Simulation summary

compound & space group & case & functional & remark & result & measured \\
\hline
Na2PbZnF6 & Fm-3m & - & r2SCAN meta-GGA & - & electron band mass 0.81 m0 & - \\
ordered HgSe$_{0.75}$Te$_{0.25}$ & Amm2, No. 38 & - & HSE12s & - & volume 30.8 Å3/atom & - \\
GaCd$_{2}$LiS$_{4}$ & I-42m, No. 121 & +1.5% biaxial strain in the (001) plane & HSE06 hybrid DFT & - & volume 23.0 Å3/atom & - \\
BiLaNa$_{2}$Se$_{4}$ & P2/m, No. 10 & - & HSE06 hybrid DFT & - & density 5.301 g/cm³; ⟨d$_{NN}$⟩ 2.989 Å; cell parameter a 7.433 Å; b-axis lattice constant 4.282 Å; unit-cell edge length c 7.407 Å; conventional unit cell angle β 109.4 ° & - \\
AgPbAlTe3 & Cm & - & DFT (PBEsol) & doubtful & hole effective mass (harmonic mean over directions) 0.701 m0 & - \\
VZr$_{2}$CN & C2, No. 5 & - & r2SCAN meta-GGA & - & density of states within about 0.2 eV of the Fermi energy 0.426 states/eV per atom & - \\
Heusler AlCo$_{2}$Nb & - & +1.6% biaxial strain in the (001) plane, other dimensions held & WC & - & net magnetic moment μ 0.48 μB per atom & unstrained AlCo2Nb (L2_1, Fm-3m): saturation moment per atom = 0.338 μB \\
GaBAs2 & P3m1 & +2.4% biaxial strain in the (0001) plane, other dimensions held & HSE03 & - & calculated E$_{gap}$ 0.49 eV & - \\
Na3LiZr2Se6 & C2/m & - & LAK & doubtful: it includes the strain energy of another functional's geometry & enthalpy of formation -1.49 eV per atom & - \\
Cu$_{2}$Si & R-3m, No. 166 & - & DFT (PBEsol) & - & bulk modulus B 142 GPa & - \\
La$_{3}$HF$_{2}$Cl$_{6}$ & Cm, No. 8 & - & r2SCAN+D3(BJ) & - & mean H–neighbor distance (3 nearest neighbors) 2.346 Å; mean F–neighbor distance (3 nearest neighbors) 2.405 Å & - \\
HgFeZr$_{2}$ & P4/mmm, No. 123 & - & PBEsol+SOC & - & density of states within about 0.2 eV of the Fermi energy 0.881 states/eV per atom; largest local spin magnetic moment μ$_{spin}$ 0.969 μB; largest orbital moment magnitude on any atom 0.028 μB & - \\
AgBa$_{2}$ & P-3m1, No. 164 & - & DFT-LDA & - & density of states within about 0.2 eV of the Fermi energy 0.953 states/eV per atom; mean Fermi velocity ⟨v$_{F}$⟩ 3.853 10⁵ m/s & - \\
In$_{2}$IClBr$_{4}$ & P1, No. 1 & - & rVV10 & - & bulk modulus B 15 GPa & - \\
GaTaO4 & F-43m & on the lattice of GaVO4 & HSE06+BSE & - & exciton binding energy (lowest direct state) 1.516 eV; optical gap (lowest bright exciton) 5.331 eV; n at 589 nm including e–h interaction 1.594 & - \\
CuRhMo$_{2}$ & P4/mmm, No. 123 & - & r2SCAN meta-GGA & - & volume 14.1 Å3/atom & - \\
AlLaCu & P4/nmm & - & HSE06 hybrid DFT & without LO-TO splitting & highest Γ-point phonon frequency 274 1/cm & - \\
GaCuSTe & I2$_{1}$2$_{1}$2$_{1}$, No. 24 & - & r2SCAN meta-GGA & - & hole effective mass (harmonic mean over directions) 0.240 m0 & - \\
HfAu$_{2}$BaSe$_{3}$S & P1, No. 1 & - & BEEF-vdW & - & enthalpy of formation -1.06 eV per atom & - \\
GeSi2 & Imma & -1% biaxial strain in the (001) plane & HSEsol & - & calculated minimum direct band gap 1.485 eV & - \\
AlV$_{4}$TiC$_{2}$ & P-6m2, No. 187 & - & optB86b-vdW & - & density of states within about 0.2 eV of the Fermi energy 0.937 states/eV per atom & - \\
SnPtTe$_{3}$S & P3m1, No. 156 & +0.5% uniaxial strain along [11-20] & r2SCAN+D3(BJ) & without LO-TO splitting & highest Γ-point phonon frequency 249 1/cm & - \\
barium orthosilicate & Fddd, No. 70 & - & HSE06 hybrid DFT & - & calculated minimum direct band gap 5.776 eV & - \\
Ga$_{2}$ZnSrO$_{5}$ & C2, No. 5 & - & optB88-vdW & - & calculated minimum direct band gap 1.535 eV & - \\
Cd$_{3}$InZn & Cm, No. 8 & on the lattice of ZnInGa3 & DFT (PBEsol) & without LO-TO splitting & highest Γ-point phonon frequency 286 1/cm & - \\
CuPd$_{2}$Hf & P4/mmm, No. 123 & - & r2SCAN meta-GGA & - & density 12.29 g/cm³; ⟨d$_{NN}$⟩ 2.777 Å; cell parameter a 3.988 Å; unit-cell edge length c 3.865 Å; mean bond length between the Hf site and its 12 nearest neighbours 2.791 Å & - \\
TaCu2In & Fm-3m & +2% biaxial strain in the (110) plane & r2SCAN meta-GGA & - & volume 15.6 Å3/atom & - \\
trigonal LN & - & +1% biaxial strain in the (0001) plane & r2SCAN meta-GGA & - & ε$_{zz}$ (z normal to the (0001) plane) -0.554 % & - \\
Be$_{2}$Na$_{2}$PAs & P-6m2, No. 187 & - & HSE06 hybrid DFT & - & calculated E$_{gap}$ 1.93 eV & - \\
Mg$_{2}$Rb$_{2}$PSb & P4mm, No. 99 & - & TASK & - & electron band mass 0.41 m0 & - \\
FrCsPb2F6 & Fm-3m & -1.6% biaxial strain in the (111) plane & PET-MAD-S 1.6 (machine-learned potential) & - & lowest zone-centre optic mode frequency (negative when imaginary) -55.69 1/cm & - \\
SiGeBi2Se6 & P31m & - & DFT-LDA & doubtful: the gap is so narrow that the bands may be inverted & electron band mass 0.11 m0 & - \\